Calculated properties

| compound | space group | functional | imaginary part of the interband dielectric function at 0.5 eV | imaginary part of the interband dielectric function at 0.75 eV | imaginary part of the interband dielectric function at 1 eV | imaginary part of the interband dielectric function at 1.25 eV | imaginary part of the interband dielectric function at 1.5 eV | imaginary part of the interband dielectric function at 2 eV |
|---|---|---|---|---|---|---|---|---|
| Pd7In | I4/mmm | r2SCAN | 95 | 54 | 39 | 35 | 29 | 18 |